Simulation summary

La on Si's site near the interface of SiO2 on the polar faces of 4H-SiC, 0.9 Å into the 4H-SiC from interface 2, the C face, (000-1), of 4H-SiC against SiO2, at a site bonded to 4 C, Fermi level at the VBM of 4H-SiC, against double hcp La and Si / r2SCAN (remark: one site in one model; includes a wider rearrangement of the stack; not checked against measurements) / E_f (q = +1) 4.01 eV / E_f (q = 0) 4.57 eV / E_f (q = -1) 6.13 eV
O diffusion along the coincident-site Mo(110)/TiN(111) heterointerface (N-terminated TiN), near-coincidence 14:13 cell, rotated through 0.8°, TiN layer under 0.2% and -2.7% in-plane strain / r2SCAN (remark: this method missed its lab check; an idealized interface) / O_i migration barrier, [-111] direction 1.88 eV / O_i migration barrier, [1-12] direction 1.88 eV